compound, space group, functional, spin contribution to the Ce magnetic moment [Bohr magnetons]
Tl₂CeP₂S₇, "P2₁/c, No. 14", DFT (LDA), 0.88